DFT results

O9 Sr1 V3 (space group C2221, orthorhombic)
functional: r2SCAN meta-GGA
ΔE_f: -2.49 eV per atom

Ni3 Rh4 V2 (space group C2/m, monoclinic)
functional: r2SCAN meta-GGA
ΔE_f: -0.26 eV per atom

Fe1 Ta6 W1 (space group I4/mmm, tetragonal)
functional: r2SCAN meta-GGA
ΔE_f: -0.01 eV per atom

five-layer Aurivillius Ca2Bi4Ti5O18
functional: r2SCAN meta-GGA
ΔE_f: -2.69 eV per atom

MnRu5Ga4 (space group P4/mmm)
functional: r2SCAN meta-GGA
ΔE_f: -0.31 eV per atom

C16H22N4NiO10S2 (space group P-1, triclinic)
functional: r2SCAN+rVV10
ΔE_f: -0.47 eV per atom

SrCdP4O12 (space group P21/c)
functional: r2SCAN meta-GGA
ΔE_f: -2.46 eV per atom

In1 La2 Pd3 Sn4 (space group P-4m2, tetragonal)
functional: r2SCAN meta-GGA
ΔE_f: -0.78 eV per atom

As1 Cs1 Cu1 Rb1 (space group P21/m, monoclinic)
functional: r2SCAN+rVV10
ΔE_f: -0.43 eV per atom

As1 H2 Pu1 Ru1 (space group Cmcm, orthorhombic)
functional: r2SCAN meta-GGA
ΔE_f: -0.63 eV per atom

In2 N1 Ti6 (space group P-3m1, trigonal)
functional: r2SCAN meta-GGA
ΔE_f: -0.66 eV per atom

NaPF6·H2O (space group Pnna, orthorhombic)
functional: r2SCAN meta-GGA
ΔE_f: -2.44 eV per atom

As4 La2 Pd1 Pt3 (space group P-4m2, tetragonal)
functional: r2SCAN meta-GGA
ΔE_f: -1.05 eV per atom

ErCdGa (space group P-62m)
functional: r2SCAN meta-GGA
ΔE_f: -0.59 eV per atom

K4MnO4 (space group P-1)
functional: r2SCAN+U
ΔE_f: -1.69 eV per atom

Cu1 Pd5 Zn6 (space group Cmmm, orthorhombic)
functional: r2SCAN meta-GGA
ΔE_f: -0.50 eV per atom

Ag2AuGeS4 (space group I-42m)
functional: r2SCAN meta-GGA
ΔE_f: -0.16 eV per atom

In1 Ta2 Te4 (space group Imm2, orthorhombic)
functional: r2SCAN+rVV10
ΔE_f: -0.33 eV per atom

Ga3 Pd1 Pt4 Y2 (space group P-4m2, tetragonal)
functional: r2SCAN meta-GGA
ΔE_f: -0.99 eV per atom

Li1 Na1 Np1 S3 (space group P21/m, monoclinic)
functional: r2SCAN meta-GGA
ΔE_f: -1.70 eV per atom

Ba1 Bi1 La1 (space group I4/mmm, tetragonal)
functional: r2SCAN+rVV10
ΔE_f: -0.96 eV per atom

BaScPuO6 (space group P-31c)
functional: r2SCAN+U
ΔE_f: -3.02 eV per atom

Br6 Cs1 Mn1 Tl2 (space group P21/c, monoclinic)
functional: r2SCAN+U+rVV10
ΔE_f: -1.13 eV per atom

Co1 Ge1 O1 Se1 (space group Pca21, orthorhombic)
functional: r2SCAN meta-GGA
ΔE_f: -0.63 eV per atom

FrSnS3 (space group P-1)
functional: r2SCAN+rVV10
ΔE_f: -0.85 eV per atom

Ag1 C1 N1 (space group R3m, rhombohedral)
functional: r2SCAN+rVV10
ΔE_f: 0.49 eV per atom
measured: formation enthalpy = 146.2 kJ/mol (298 K)

LaNi4Zn (space group P-6m2)
functional: r2SCAN meta-GGA
ΔE_f: -0.29 eV per atom

Ni3 Pt4 (space group R3, rhombohedral)
functional: r2SCAN meta-GGA
ΔE_f: -0.08 eV per atom

ZrTi2N (space group Cmmm)
functional: r2SCAN meta-GGA
ΔE_f: -1.11 eV per atom

Sb4 Se1 Y5 (space group I4/mmm, tetragonal)
functional: r2SCAN+rVV10
ΔE_f: -1.54 eV per atom

Ga1 Rh2 Ti1 (space group Fm-3m, cubic)
functional: r2SCAN meta-GGA
ΔE_f: -0.92 eV per atom

Au2 Rh1 Zr1 (space group P4/nmm, tetragonal)
functional: r2SCAN meta-GGA
ΔE_f: -0.63 eV per atom